DFT results

Q: What does r²SCAN+rVV10 give for Gd(OH)Se in #11?
A: The ρ<sub>calc</sub> is 6.15 g/cm³, the energy relative to the most stable decomposition products is -29 meV atom⁻¹ and the E<sub>coh</sub> per atom is 5.21 eV per atom.